DFT results

r2SCAN+rVV10 gives rhombohedral NbPS3 (R-3, #148) a density of 3.82 g cm⁻³, an E_hull (compound itself excluded from the hull) of 193 meV per atom and a cohesive energy of 4.52 eV atom⁻¹.
spin-polarised G0W0@r2SCAN predicts that rocksalt MnO (Fm-3m, #225) has a G0W0 quasiparticle energy of the lowest unoccupied d level measured from E_C (r2SCAN start) of 1.75 eV.
DFT-r2SCAN predicts that cubic TiFeRh2 (Fm-3m, #225) has a V/N of 14 Å³ per atom.
DFT-r2SCAN gives GeReF8 (P4/mmm) a maximum magnetic moment on an individual atom of 1.30 μB, a volume magnetization μ_0M of 0.00 T and an energy gain of the FM state over the most stable alternative spin configuration of -207 meV per magnetic atom.
spin-polarised G0W0@HSE06 predicts that O3-NaCrO2 (R-3m, #166) has an E(lowest unoccupied d) − E_CBM (G₀W₀/HSE06) of 0.00 eV.
DFT-r2SCAN predicts that monoclinic V2O3 has a density of 5.02 g cm⁻³, a cohesive energy of 6.22 eV atom⁻¹ and an electronic density of states at the Fermi level N(E_F) of 0.37 per eV per atom. In experiments on it, the cohesive energy is 6.1761 eV per atom (monoclinic, 0 K). In experiments on V2O3 (R-3c), the density is 4.87 g/cm³ (293 K).
DFT-r2SCAN predicts that tetragonal CsTbS2 (I4/mcm, #140) has a V/N of 33 Å³ per atom.
a learned potential gives hematite (Fe2O3) a relative energy of the lowest competing CSP structure (this crystal = 0, both MLIP-relaxed) of 21 meV per atom.
DFT-HSE06 gives orthorhombic Fr2PtTe2 (Immm, #71) a calculated direct band gap of 2.27 eV.
DFT-r2SCAN predicts that hexagonal Sr2NiIr3 (P63/mmc, #194) has an enthalpy of formation of -0.2 eV atom⁻¹.
HSEsol predicts that orthorhombic CuPS (Imm2, #44) has a calculated direct band gap of 1.05 eV and a density of 4.15 g cm⁻³.
r2SCAN with spin-orbit coupling in second variation gives cubic Ir2MnGa (Fm-3m, #225) a r2SCAN orbital moment on the atom with the largest magnetic moment of 0.054 μB.
a constant relaxation time in r2SCAN with spin-orbit coupling gives Heusler Ru2TiSn (Fm-3m) (temperature: 300) an undoped Seebeck coefficient at 300 K of 157 uV/K.
DFT-r2SCAN predicts that rhombohedral MnFe3Ge2O8 (R3m, #160) has a net magnetization of 0.0 Bohr magnetons per atom.
DFT-r2SCAN gives orthorhombic K4PdSn4 (I222, #23) a V/N of 36 Å³ per atom.
DFT-PBE gives cubic GaCrSe2 (Fd-3m, #227) an enthalpy of formation of -0.4 eV atom⁻¹.
r2SCAN+rVV10 predicts that monoclinic IrSi3P3 (Cm, #8) has a net magnetization of 0.0 Bohr magnetons per atom.
DFT-r2SCAN gives tetragonal NdMnSbO (P4/nmm, #129) an enthalpy of formation of -1.9 eV atom⁻¹.
DFT-r2SCAN gives orthorhombic Sc2MnFeSi2 (Pmc21, #26) an enthalpy of formation of -0.6 eV atom⁻¹.
DFT-PBE gives CsZnGaF6 (Imma) an enthalpy of formation of -2.6 eV atom⁻¹.
DFT-r2SCAN gives tetragonal La2Cu2Tl (P4/mbm, #127) an enthalpy of formation of -0.3 eV atom⁻¹.
G0W0 with the Bethe-Salpeter equation (from r2SCAN) gives triclinic Ba2ZnB6O12 (P-1, #2) a lowest zero-momentum exciton energy E_X (G0W0/BSE) of 6.92 eV and a calculated exciton binding energy included in the optical gap of 0.68 eV.
r2SCAN with spin-orbit coupling gives hexagonal LiGaSn (P63mc, #186) a mean spin-splitting energy ⟨ΔE⟩ at E_F (r²SCAN) of 16 meV.
r2SCAN+U predicts that monoclinic CaLuO2Cl (P2/m, #10) has an enthalpy of formation of -3.4 eV atom⁻¹.